Simulation summary

Calculations on Si on Al's site next to Zn on Al's site in wurtzite AlN in P63mc (charge +1, spin 1/2, about C1 symmetry, nucleus: Al with 4 N at 1.87 to 1.91 Å, 1.91 Å from the atom with the most spin) with HSE06 yield a quadrupole coupling eQVzz/h of ²⁷Al of 5.13 MHz, a field-gradient asymmetry η of 0.51, a net spin on the atom (in its Voronoi cell) of -0.003 electrons, a net s spin on the atom (in its PAW sphere) of -0.003 electrons, a net p spin on the atom (in its PAW sphere) of -0.004 electrons and a net d spin on the atom (in its PAW sphere) of 0.003 electrons.